According to ωB97X-D3(BJ), the TS of the ligand exchange ReF6(g) + AlH3(g) → ReHF5(g) + AlH2F(g) (multiplicity 2, step 2 of 2) has a length of the Re–F bond that is cleaved in the reaction of 2.22 Å, a Mayer bond order of the Re–F bond broken in the reaction of 0.30, a length of the Al–H bond that is cleaved in the reaction of 2.04 Å, a Mayer bond order of the Al–H bond broken in the reaction of 0.15, a r_Re–H (bond formed during the reaction) of 1.67 Å and a Mayer bond order of the Re–H bond formed in the reaction of 0.79.

At the r²SCAN level, interstitial C in Ti2AlN (space group P63/mmc) (most stable site, C takes a site of N and pushes that atom out, C next to 6 Ti, host N displaced off the lattice sites) shows a minimum C-Ti distance of 2.08 Å and an off-center displacement of C from the vacancy at the nearest ideal N site of 0.04 Å.

According to LAK on r2SCAN geometries, an O atom (bonded to 4 In; 2.24 Å from the defect) at interstitial H (charge +1; as a hydroxyl; nearest metals In at 2.5 Å, In at 2.5 Å, In at 2.6 Å, In at 2.9 Å and Ga at 3.0 Å) in amorphous In-Ga-O with In:Ga = 2:1 (remark: such values missed their lab check; a learned potential made the glass) has a ¹⁷O QCC (C_Q) of -2.62 MHz.

According to r²SCAN, an O atom (bonded to 4 Zn; 2.77 Å from the defect) at interstitial H (charge -1; as a hydroxyl; nearest metals Zn at 2.4 Å, Zn at 2.5 Å, Zn at 2.6 Å, Zn at 2.6 Å and Zn at 2.8 Å) in amorphous Ga-Zn oxide (Ga:Zn = 1:5) (remark: such values missed their lab check; a learned potential made the glass; it may ionize in a larger cell; metals trap two of the electrons, and in HSE06 such forms are almost never as stable as charge +1; includes a lasting rearrangement of the glass) has a ¹⁷O QCC (C_Q) of 3.95 MHz and an EFG tensor asymmetry of 0.52.

According to PBEsol, Cr solute substituting for W at the 71° mixed dislocation with Burgers vector 1/2⟨111⟩ in cubic W (space group Im-3m, cubic) (Burgers vector b = 1/2⟨111⟩, ξ = ⟨111⟩, glide on (110), linear defect density of 1 per 8.2 Å) has a Cr nearest-neighbour distance at the dislocation core of 2.39 Å, a Löwdin charge on Cr at the dislocation core of 0.30 e, a distance from the dislocation core center to the most stable site of 1.3 Å and an excess Voronoi cell volume at its preferred segregation site in the solute-free core of -3.1 %.

According to r2SCAN on PBEsol geometries, randomly placed Cu atoms on Ta sites in TaC (space group Fm-3m) (2.9 per 100 lattice sites, or 6% of the Ta sites) has a density of states at the Fermi level of 0.27 states/(eV atom).

At the r2SCAN on r2SCAN+rVV10 geometries level, a Hf atom (bonded to 4 O, and to F of the surface) of intact adsorbed Hf(OMe)4 on β-phase Si3N4(0001) with F and NH densities of 6.0 and 6.0 per nm² (surface coverage 0.67 nm⁻²) (remark: at best metastable, as a reacted form is lower) shows a Bader effective charge of hafnium in the ground state of 2.58 e, an atoms-in-molecules (AIM) charge on Hf with the core vacancy present and its charge counted of 2.73 e and an extra electrons in the adsorbate's Bader volumes with the core hole relative to the ground state (overestimate of charge transfer) of 0.07.

According to harmonic transition-state theory on RPBE//rev-vdW-DF2, the dissociation of adsorbed Si2H6 into adsorbed SiH3SiH2 and H on the Si-terminated C54-TiSi2(111) surface precovered with 1.7 C6H6/nm² (lateral cell area: 1.82 nm²) has a lg(k_rev/s⁻¹) at 300 °C, site-normalised, unit coverages of 11.5 and a log10 of the probability of reaction per impinging gas molecule at 300 °C, provided the layer does not block it of -5.2.

According to ωB97X-D3(BJ), the first-order saddle point on the gas-phase protolysis pathway from BCl3 + HBr to BBrCl2 + HCl (on the singlet potential energy surface) has a magnitude of the imaginary wavenumber of 902 cm⁻¹ and a Hirshfeld charge of the first reactant fragment of -0.11 e.

At the transition-state theory on r2SCAN+rVV10 level, the reaction O-Ge(OEt)3* + NH3 → O-Ge(NH2)(OEt)2* + EtOH (co-reactant's ligand exchange; following O-H* + Ge(OEt)4 → O-Ge(OEt)3* + EtOH; the grafted Ge is bonded to one O of the surface) on α-cristobalite SiO2(101) with a single-silanol density of 4.9 nm⁻² (lateral cell size 1.63 nm²) (remark: this method missed its lab check on barriers; a higher saddle may lie on the way; the products lie above the transition state) shows a log10(r/s⁻¹) per free site from the gas at 1 Torr and 100 °C of 0.8, a log10(r/s⁻¹) per free site from the gas at 1 Torr and 200 °C of 0.7, a log10(r/s⁻¹) per free site from the gas at 1 Torr and 300 °C of 0.7, a log10(r/s⁻¹) per free site from the gas at 1 Torr and 400 °C of 0.7, a log10 of the rate constant (s⁻¹) for reaction from the adsorbed state at 100 °C of 2.4 and a log10 of the rate constant (s⁻¹) for reaction from the adsorbed state at 200 °C of 4.2.

According to one-shot HSE06 on r2SCAN+rVV10 orbitals and geometries, a free film of α-PbO2-type (Pbcn) TiO2 (μ_H2O − E_H2O(gas) = -1.0 eV at 0 K, bulk plus surface energy terms only) (remark: the same calculation in r2SCAN+rVV10 missed its lab check; probably wrong, as the bulk phases come out in the wrong order) has a thickness above which it is more stable than the rutile (P42/mnm) phase (at that phase's density) of 14 nm.

At the HSE06-D3(BJ)//r2SCAN+rVV10 level, the ligand transfer F* + AlCl(CH3)2 → Cl* + AlF(CH3)2, which hands Cl to a top Zr atom (originally bonded to 6 F) on β-ZrF4(-111) (1.80 nm² cell) (remark: r2SCAN+rVV10 missed its lab check on barriers; a barrierless path may exist; a higher saddle may lie on the way; a lower path may exist) shows an activation energy from the adsorbed state of 0.76 eV, an energy of the transition state relative to the isolated reactants of -0.57 eV, an Ea,rev (from the adsorbed products) of 0.77 eV and an overall activation energy with desorption included, taken as the largest climb from any state to a later one of 1.39 eV.